Computed values

* CoIrSb2P2 (Pc): SCAN (remark: doubtful: it includes the strain energy of another functional's geometry) E_mix (ref. IrSbP and CoSbP, both P21/c) 14.60 meV per atom
* CoIr3Sb4P4 (P1, #1): DFT (LDA) (remark: doubtful: it includes the strain energy of another functional's geometry) E_mix (ref. IrSbP and CoSbP, both P21/c) 16.47 meV per atom